Calculated properties

According to PBEsol on rescaled r²SCAN geometries, B diffusing interstitially in orthorhombic TiSi2 (titanium disilicide) (space group Fddd) (remark: not checked against measurements) has a migration barrier for diffusion in three dimensions (without zero-point energy) of 1.98 eV and a migration barrier for diffusion in three dimensions (with zero-point energy from r2SCAN) of 1.95 eV. According to PBEsol on rescaled r²SCAN geometries, B diffusing interstitially in cubic Ni3Al (trinickel aluminide) (space group Pm-3m) (remark: not checked against measurements; run without spin, though r2SCAN would give the crystal moments) has a migration barrier for diffusion in three dimensions (without zero-point energy) of 2.58 eV and a migration barrier for diffusion in three dimensions (with zero-point energy from r2SCAN) of 2.54 eV.